DFT results

Compound, System, Method, Remark, Result
N-on-O substitutional defect near the amorphous Al2O3/amorphous InGaZn4O7 heterointerface, "2.2 Å into the amorphous InGaZn4O7 from interface 1, at a site bonded to 4 Zn, Fermi level at the VBM of amorphous InGaZn4O7, against N2 molecules and O2 molecules", HISS, one site in one model; includes a wider rearrangement of the stack; not checked against measurements, formation energy (charge +5) -4.22 eV; formation energy (charge +4) -2.76 eV
CH3CCH3 adsorbed on Al/Cu-terminated θ-CuAl2(101), -, optB88-vdW//rev-vdW-DF2, the same calculation in rev-vdW-DF2 missed its lab check, formation energy (against CH4(g) and H2(g)) 2.35 eV
copper interstitial near the heterointerface of an amorphous SiO2 film on amorphous InGaZnO4, "0.2 Å into the amorphous InGaZnO4 from interface 2, bonded to 4 O at charge +3, bonded to 2 O at charge +1, Fermi level at the VBM of amorphous InGaZnO4, against fcc Cu", r2SCAN, one site in one model; not converged with the cell's size; not checked against measurements, formation energy (charge +2) -2.10 eV
CH3O coadsorbed with EtCp on Rh(111) (EtCp preadsorbed at 1.9 nm⁻²), 1.57 nm² cell, r²SCAN+rVV10//rev-vdW-DF2, the same calculation in rev-vdW-DF2 missed its lab check on clean surfaces; the slab's lower magnetic state isn't used, "formation energy (against CH4(g), H2O(g) and H2(g)) 0.95 eV"
CH3CCH3 adsorbed on Al/Cu-terminated η2-CuAl(001) (axes b < c < a), -, rev-vdW-DF2, this method missed its lab check, formation energy (against CH4(g) and H2(g)) 2.07 eV
MoCp2 adsorbed on Si-terminated Mo5Si3(110), -, optB88-vdW//rev-vdW-DF2, the same calculation in rev-vdW-DF2 missed its lab check, "formation energy (against Mo(s), CH4(g) and H2(g)) 9.89 eV"
SiClN(CH3)2 adsorbed on Co/Si-terminated CoSi2(110), -, RPBE//rev-vdW-DF2, the same calculation in rev-vdW-DF2 missed its lab check, "formation energy (against CH4(g), NH3(g), SiH4(g), HCl(g) and H2(g)) 1.26 eV"
Ni(CO) adsorbed on silicon-terminated NiSi2(111) after deposition of 10.4 at./nm² of silicon, 1.15 nm² cell, RPBE//rev-vdW-DF2, the same calculation in rev-vdW-DF2 missed its lab check on clean surfaces, "formation energy (against Ni(s), CH4(g), H2O(g) and H2(g)) 1.55 eV; change in adsorption energy from the clean surface (positive if weaker) 0.48 eV"
Ga vacancy near the interface of coherently strained Al0.25Ga0.75N on GaN(0001), "6.2 Å into the GaN from interface 1, the Ga face, (0001), of GaN against Al0.25Ga0.75N, at a site bonded to 4 N, Fermi level at the VBM of GaN, against α-Ga", r2SCAN, one site in one model; not checked against measurements, formation energy (charge 0) 7.45 eV; formation energy (charge -1) 8.40 eV; formation energy (charge -2) 9.74 eV; formation energy (charge -3) 11.49 eV
amorphous indium gallium zinc oxide (In:Ga:Zn = 4:1:1 in atomic ratio) with interstitial oxygen, "at a site where it rests at charge 0 as a peroxide ion, with O bonded to In at 2.15 Å, In at 2.37 Å, and O bonded to In at 2.15 Å, In at 2.28 Å, In at 2.38 Å, Fermi level at the conduction band minimum, against ½O2", DD-PBE0, "a learned potential made the glass; not checked against measurements, and a related check on crystals missed; one site in one model; includes a lasting rearrangement of the glass", formation energy (charge -2) -1.43 eV
BH2 on Me-amd-precovered Ru(10-15) (2.4 Me-amd/nm²), "1.69 nm² cell, Me-amd: N,N'-dimethylacetamidinate", RPBE//rev-vdW-DF2, the same calculation in rev-vdW-DF2 missed its lab check on clean surfaces, formation energy (against BH3(g) and H2(g)) -1.50 eV
O vacancy in the vicinity of the a-SiO2/a-ZrO2 interface, "0.6 Å into the amorphous ZrO2 from interface 2, at a site bonded to 1 Si + 2 Zr, Fermi level at the VBM of amorphous ZrO2, against O2 molecules", r2SCAN, one site in one model; the defect moves or rebonds away from this site; a lower structure may be missing; not checked against measurements, formation energy (charge +2) -1.00 eV
"O adatom on CO-precovered, Al-terminated RuAl(100) (11.2 CO per nm²)", 1.07 nm² cell, optB88-vdW//rev-vdW-DF2, "the same calculation in rev-vdW-DF2 missed its lab check on clean surfaces; the layer rearranges into a higher form than its reference, and a lower one may exist", formation energy (against H2O(g) and H2(g)) -0.01 eV; change in adsorption energy from the clean surface (positive if weaker) 1.29 eV
oxygen interstitial near the heterointerface of an amorphous HfO2 film on amorphous InGa3Zn2O8, "0.2 Å into the amorphous InGa3Zn2O8 from interface 1, bonded to 1 Hf + 1 O + 1 Zn at charge 0, bonded to 1 Hf + 1 In + 1 Zn at charge -2, Fermi level at the VBM of amorphous InGa3Zn2O8, against O2 molecules", HSE06, one site in one model; includes a wider rearrangement of the stack; the defect moves or rebonds away from this site; not converged with the cell's size; its depth differs with its charge; not checked against measurements, formation energy (charge -2) 4.98 eV
interstitial H near the Si(001)/Al2O3 interface, "0.8 Å into the Si from interface 1, the upper (001) face of Si against Al2O3, bonded to 1 O at charge +1, bonded to 1 Si at charge -1, Fermi level at the VBM of Si, against H2 molecules", HISS, one site in one model; its rebonding leaves an atom further out short of a bond; not checked against measurements, formation energy (charge -1) 2.58 eV
oxygen interstitial near the heterointerface of an amorphous Al2O3 film on amorphous SiO2, "3.4 Å into the amorphous Al2O3 from interface 1, bonded to 1 O + 1 Si at charge +1, bonded to 2 Si at charge -2, Fermi level at the VBM of amorphous Al2O3, against O2 molecules", HSE06, one site in one model; includes a wider rearrangement of the stack; the defect moves or rebonds away from this site; not converged with the cell's size; an unsure charge correction; not checked against measurements, formation energy (charge -2) 4.10 eV
O_i in amorphous InGaZnO4, "at a site where it rests at charge 0 as a peroxide ion, with O bonded to Ga at 1.87 Å, Zn at 2.24 Å, and O bonded to Zn at 2.02 Å, Zn at 2.17 Å, In at 2.31 Å, Fermi level at the conduction band minimum, against ½O2", HSE06, "a learned potential made the glass; not checked against measurements, and a related check on crystals missed; a single hole may be bound too weakly; one site in one model", formation energy (charge -1) 0.39 eV
SiHI2 adsorbed on Si-terminated MnP-type RhSi(011) (axes b < a < c) precovered with 12.6 Si per nm², 1.58 nm² cell, rev-vdW-DF2, this method missed its lab check on clean surfaces; the search may have missed a lower arrangement of the layer, "formation energy (against HI(g), SiH4(g) and H2(g)) -2.43 eV"
near-interfacial V_O center in the SiO2 (amorphous)/β-Ga2O3(-201) stack, "2.9 Å into the β-Ga2O3 from interface 1, at a site bonded to 4 Ga, Fermi level at the VBM of β-Ga2O3, against O2 molecules", HSE06, one site in one model; not converged with the cell's size; not checked against measurements, formation energy (charge +2) -1.37 eV; formation energy (charge -2) 12.07 eV
interstitial H near the interface of amorphous SiO2 on monolayer MoS2, "0.4 Å into the monolayer MoS2 from interface 1, bonded to 1 O at charge +1, bonded to 1 H at charge -1, Fermi level at the VBM of monolayer MoS2, against H2 molecules", r²SCAN+rVV10, one site in one model; not checked against measurements, formation energy (charge 0) 1.58 eV
one F atom replacing one O atom in amorphous Ga-Zn oxide (Ga:Zn atomic ratio 1:2), "at an O site originally bonded to Ga at 1.85 Å, Zn at 2.01 Å, Zn at 2.01 Å, Zn at 2.10 Å, Fermi level at the conduction band minimum, against ½F2 and ½O2", DD-PBE0, a learned potential made the glass; not checked against measurements; one site in one model; may include the glass's own relaxation, formation energy (charge +1) 0.45 eV; formation energy (charge -1) -0.57 eV
interstitial O near the interface of amorphous HfO2 on monolayer WSe2, "0.2 Å into the monolayer WSe2 from interface 1, bonded to 1 Hf + 1 Se at charge 0, bonded to 3 Hf at charge -2, Fermi level at the VBM of monolayer WSe2, against O2 molecules", HSE06+D3(BJ), one site in one model; the defect moves or rebonds away from this site; its depth differs with its charge; not checked against measurements, formation energy (charge -2) -0.93 eV
atomic H adsorbed on Ru/Si-terminated CsCl-type RuSi(110) precovered with 8.2 Cl per nm², 0.97 nm² cell, RPBE//rev-vdW-DF2, the same calculation in rev-vdW-DF2 missed its lab check on clean surfaces; the surface itself rearranges; the layer rearranges into a lower form than its reference; the search may have missed a lower arrangement of the layer, formation energy (against H2(g)) 0.24 eV; change in adsorption energy from the clean surface (positive if weaker) 0.33 eV
interstitial H near the Ge(110)/GeO2 interface, "7.7 Å into the Ge from interface 1, bonded to 2 Ge at charge +1, bonded to 1 Ge at charge -1, Fermi level at the VBM of Ge, against H2 molecules", HISS, one site in one model; not checked against measurements, formation energy (charge +1) 1.14 eV; formation energy (charge 0) 1.99 eV
In-on-Al substitutional defect near the amorphous Al2O3/amorphous InGa3Zn2O8 heterointerface, "2.3 Å into the amorphous Al2O3 from interface 2, at a site bonded to 4 O, Fermi level at the VBM of amorphous InGa3Zn2O8, against tetragonal In and fcc Al", HISS, one site in one model; a hybrid's energy for a metal is a doubtful reference; not checked against measurements, formation energy (charge +2) 1.08 eV; formation energy (charge +1) 2.95 eV; formation energy (charge 0) 4.51 eV
CCCH2CH2C(O)O adsorbed on the Ir (100) facet, -, r²SCAN+rVV10//rev-vdW-DF2, the same calculation in rev-vdW-DF2 missed its lab check, "formation energy (against CH4(g), H2O(g) and H2(g)) 4.85 eV"
Al(CH3) adsorbed on the mixed aluminum/rhodium-terminated (110) face of RhAl already covered with 4.0 chlorine atoms per square nanometer, 1.01 nm² cell, rev-vdW-DF2, this method missed its lab check on clean surfaces, "formation energy (against Al(s), CH4(g) and H2(g)) -0.87 eV; change in adsorption energy from the clean surface (positive if weaker) 0.09 eV"
interstitial H near the interface of amorphous ZrO2 on amorphous Al2O3, "1.6 Å into the amorphous ZrO2 from interface 2, bonded to 1 O at charge +1, bonded to 2 Zr at charge -1, Fermi level at the VBM of amorphous ZrO2, against H2 molecules", r2SCAN, "one site in one model; the H stays a proton, with its electrons on the stack's own atoms; not checked against measurements", formation energy (charge 0) 1.92 eV
N-on-O substitutional defect near the amorphous HfO2/amorphous In3GaZn2O8 heterointerface, "2.6 Å into the amorphous In3GaZn2O8 from interface 1, at a site bonded to 3 In + 1 Zn, Fermi level at the VBM of amorphous In3GaZn2O8, against N2 molecules and O2 molecules", HISS, one site in one model; includes a wider rearrangement of the stack; not converged with the cell's size; its depth differs with its charge; not checked against measurements, formation energy (charge +5) -6.60 eV; formation energy (charge +4) -4.41 eV; formation energy (charge +3) -1.76 eV
an Al vacancy near the interface of SiO2 on the polar faces of Al0.25Ga0.75N, "3.1 Å into the Al0.25Ga0.75N from interface 1, the metal face, (0001), of Al0.25Ga0.75N against SiO2, at a site bonded to 4 N, Fermi level at the VBM of Al0.25Ga0.75N, against fcc Al", r2SCAN, one site in one model; the defect moves or rebonds away from this site; not converged with the cell's size; an unsure charge correction; not checked against measurements, formation energy (charge +4) 8.44 eV
oxygen interstitial near the heterointerface of an amorphous HfO2 film on amorphous InGaZnO4, "3.2 Å into the amorphous HfO2 from interface 2, bonded to 1 Hf + 1 O at charge +2, bonded to 1 Ga + 2 In + 1 Zn at charge -2, Fermi level at the VBM of amorphous InGaZnO4, against O2 molecules", HISS, one site in one model; the defect moves or rebonds away from this site; not converged with the cell's size; its depth differs with its charge; not checked against measurements, formation energy (charge -2) 5.41 eV
interstitial O near the interface of HfO2/SiO2 on Si(001), "1.6 Å into the amorphous HfO2 from interface 2, the first interface of SiO2 with HfO2, bonded to 4 Hf at charge -2, Fermi level at the VBM of Si, against O2 molecules", HSE06, one site in one model; not checked against measurements, formation energy (charge -2) -2.26 eV